Simulation summary

We ran r2SCAN+rVV10 on Bi2SeS2 (R-3m) and found that its mean atomic volume is 27.1 A^3/atom.
We ran r2SCAN+rVV10 on the (111) surface of Nb3Ru (Fm-3m) and found that its work function is 3.66 eV.
We ran r2SCAN+rVV10 on alpha-PbO2-type SnO2 and found that its ρ_calc is 7.08 g/cm3 and its cohesive energy is 4.99 eV/atom. In the lab, SnO2 (P42/mnm) shows a cohesive energy of 4.76 eV per atom (heats of formation). In the lab, SnO2 (cassiterite, P42/mnm) shows a density of 6.9 g/cm³ (specific gravity).
When Mn2ZnCdTe4 (I-42m) is calculated with r2SCAN+rVV10, the formation energy is -0.53 eV/atom.
We ran r2SCAN on VMg4O5 (R-3m) and found that its mean atomic volume is 9.4 A^3/atom.
When PbBe9Cu8Pd2 (P4/nmm) is calculated with r2SCAN, the net magnetic moment μ is 0.00 μ_B/atom.
We ran r2SCAN+rVV10 on Bi2Gd4O (Pmmn) and found that its largest local moment is 7.34 μB, its magnetisation μ0M is 0.00 T, its unsigned degree of spin polarisation at EF is 0.00 % and its magnetic energy difference ΔE = E_other − EFM (lowest-energy other order) is -15 meV per magnetic atom.
When HgZnSn2P4 (I-4) is calculated with HSE06, the mean atomic volume is 24.0 A^3/atom.